| formula | symmetry | method | result |
|---|---|---|---|
| BiGa2BO6 | C2/c | r2SCAN meta-GGA | m$_e$* along b 1.2 m0; effective electron mass at 2° to the ab-plane normal 2.2 m0; electron effective mass at 2° from the a axis 3.5 m0 |
| K$_3$Rb$_4$O$_2$I$_3$ | Immm | r²SCAN+rVV10 | m$_e$* along b 0.33 m0; electron effective mass along a 0.37 m0; electron effective mass along the c axis 0.40 m0 |
| Ba2PbTeO6 | C2/m | r2SCAN meta-GGA | electron effective mass at 10° from the normal to the bc plane 0.46 m0; conduction-band effective mass normal to that direction 0.42 m0 |
| AgCs$_4$I$_3$ | Cmmm | r²SCAN+rVV10 | electron effective mass along the c axis 0.54 m0; electron effective mass along a 1.2 m0; m$_e$* along b 2.4 m0 |
| NaMoF6 | C2/m | r²SCAN+U | m$_e$* along b 12 m0; effective electron mass at 2° to the ab-plane normal 19 m0; electron effective mass at 2° from the a axis 35 m0 |
| C$_{20}$H$_{10}$F$_8$O$_4$ | P$\bar{1}$ | r²SCAN+rVV10 | electron effective mass at 6° from the normal to the bc plane 1.8 m0; m$_e$* at 2° from b 8.8 m0 |
| Rb2BiScTe4 | P2/m | r²SCAN+rVV10 | m$_e$* along b 0.37 m0; electron mass 2° off the [101] direction 1.4 m0; electron mass 9° off the [10$\bar{1}$] direction 16 m0 |
| GdSb$_2$O$_4$Cl | P4/mmm | r2SCAN meta-GGA | effective mass of electrons in the (001) plane 0.27 m0; electron effective mass along the c axis 0.40 m0 |